Calculated properties

## triclinic Ba(AsF$_6$)F (P-1, no. 2), H at an interstitial site
HSE06 hybrid DFT results
transition level ε(-/+) measured from the VBM: 4.42 eV
transition level ε(-/+) measured down from the CBM: 1.97 eV

## trigonal BaCu$_2$GeS$_4$ (P3$_1$21, no. 152), La at the Ba position
r²SCAN with HSE06 band edges results
transition level ε(-/+) measured from the VBM: 2.00 eV
transition level ε(-/+) measured down from the CBM: 0.39 eV

## Al2TeSe2 (I41md), Se vacancy
DD-RSH-CAM results
transition level ε(0/2+) measured from the VBM: 1.31 eV
transition level ε(0/2+) measured down from the CBM: 2.48 eV
acceptor ionization energy (-/0): 2.33 eV
transition level ε(-/0) measured down from the CBM: 1.45 eV
transition level ε(2-/-) measured from the VBM: 2.82 eV
transition level ε(2-/-) measured down from the CBM: 0.96 eV

## monoclinic HfO$_2$, Lu–S complex (Lu$_\text{Hf}$–S$_\text{O}$)
r2SCAN meta-GGA results
remark: Lu_Hf–S_O(+7) may not be converged; the host may rearrange around Lu_Hf–S_O(+5); Lu_Hf–S_O(+5) may not be converged; a level of Lu_Hf–S_O may be missing
transition level ε(5+/7+) measured from the VBM: -0.29 eV

## sinoite (Si$_2$N$_2$O), vacancy–H complex (Va$_\text{O}$–H$_\text{i}$)
r2SCAN meta-GGA results
remark: the atom fills the vacancy
transition level ε(-/+) measured from the VBM: 3.08 eV

## wurtzite GaN, Li–H complex (Li$_\text{Ga}$–H$_\text{i}$)
r2SCAN meta-GGA results
acceptor ionization energy (-/0): 0.21 eV

## As2Se2S (C2/m), Sn on As's site, site 4i at 0.11 0 0.42
r²SCAN+rVV10 with HSE06 band edges results
transition level ε(-/+) measured from the VBM: 0.24 eV
transition level ε(-/+) measured down from the CBM: 0.87 eV

## hexagonal BaTiO3 (P63/mmc), Cl on O's site, site 6h at 0.52 0.04 0.25
HSE06 hybrid DFT results
remark: further charges may be stable; The perfect crystal gains by a distortion that a defect or a carrier set off in another calculation, so it is probably unstable at 0 K, and these numbers are for the undistorted form
transition level ε(0/+) measured from the VBM: 3.32 eV
donor ionization energy (0/+): 0.00 eV